Simulation summary

We ran r2SCAN on a (101)-oriented Al3 Fe2 Mn1 surface (P4/mmm, #123) (t_film = 5.4 Å) and found that its density of states N(E) averaged over approximately EF ± 0.2 eV is 0.508 states/eV per atom, its spin polarization near the Fermi level is -26.33 % and its highest spin moment of any atom is 3.626 μB.

We ran r2SCAN+SOC on a (100)-oriented C4 Ti3 W1 surface (I4/mmm, #139) (t_film = 6.4 Å) and found that its density of states N(E) averaged over approximately EF ± 0.2 eV is 0.231 states/eV per atom.

We ran r2SCAN+SOC on a (010)-oriented iron pernitride surface (Pnnm, #58) (t_film = 4.6 Å) and found that its density of states N(E) averaged over approximately EF ± 0.2 eV is 0.324 states/eV per atom, its highest spin moment of any atom is 1.877 μB and its maximum absolute m_orb over all atomic sites is 0.048 μB.

When B20 manganese silicide is calculated with r2SCAN, the density of states N(E) averaged over approximately EF ± 0.2 eV is 0.430 states/eV per atom, the spin polarization near the Fermi level is 6.83 % and the highest spin moment of any atom is 2.146 μB. In experiments on MnSi (P213), the ordered moment is 0.4 μB (B20, for Mn, approximate, low-temperature helical phase).

When the (100) surface of TaMnPt2 (I4/mmm) (5.8 Å film) is calculated with r2SCAN, the density of states N(E) averaged over approximately EF ± 0.2 eV is 0.690 states/eV per atom, the spin polarization near the Fermi level is 1.32 % and the highest spin moment of any atom is 4.232 μB.

We ran PBEsol on a (11-20)-oriented La1 P1 S1 Y1 surface (R3m, #160) (t_film = 8.1 Å) and found that its density of states N(E) averaged over approximately EF ± 0.2 eV is 0.450 states/eV per atom.

When a (101)-oriented Cu4 Pt3 surface (I4/mmm, #139) (t_film = 8.2 Å) is calculated with optB88-vdW, the density of states N(E) averaged over approximately EF ± 0.2 eV is 0.711 states/eV per atom.

When a (001) film of Pt4NiCu4 (about 7 Å thick (on the ordered crystal's own axes), with Li for the outermost Cu) is calculated with r2SCAN, the density of states N(E) averaged over approximately EF ± 0.2 eV is 0.824 states/eV per atom.

We ran N12 on Po1 Ti1 (P63/mmc, #194) and found that its density of states N(E) averaged over approximately EF ± 0.2 eV is 0.834 states/eV per atom and its Fermi velocity averaged over the Fermi surface is 1.937 10⁵ m/s.

When Au2Zn2In (P4/mbm) is calculated with PBEsol, the density of states N(E) averaged over approximately EF ± 0.2 eV is 0.301 states/eV per atom.

When a (10-10)-oriented Al3 La3 Rh1 Sn2 surface (P-62m, #189) (t_film = 12.9 Å) is calculated with HSE06, the density of states N(E) averaged over approximately EF ± 0.2 eV is 0.435 states/eV per atom.

When a (0001)-oriented Al3 Co1 surface (P63/mmc, #194) (t_film = 11.2 Å) is calculated with PBEsol, the density of states N(E) averaged over approximately EF ± 0.2 eV is 0.593 states/eV per atom.

We ran PBEsol on a (100)-oriented Mn1 Pd6 V2 surface (C2/m, #12) (t_film = 8.1 Å) (remark: doubtful) and found that its density of states N(E) averaged over approximately EF ± 0.2 eV is 0.860 states/eV per atom, its spin polarization near the Fermi level is -51.12 % and its highest spin moment of any atom is 3.022 μB.

When a (10-10)-oriented Al3 Fe1 La3 Si2 surface (P-62m, #189) (t_film = 18.3 Å) is calculated with HSE06, the density of states N(E) averaged over approximately EF ± 0.2 eV is 0.292 states/eV per atom.

When a (001)-oriented Ga1 Te1 Y2 surface (Cmcm, #63) (t_film = 8.2 Å) is calculated with HISS, the density of states N(E) averaged over approximately EF ± 0.2 eV is 0.609 states/eV per atom.

When a (100)-oriented B1 C1 Pd1 Y1 surface (P4/nmm, #129) (t_film = 11.1 Å) is calculated with LDA, the density of states N(E) averaged over approximately EF ± 0.2 eV is 0.241 states/eV per atom.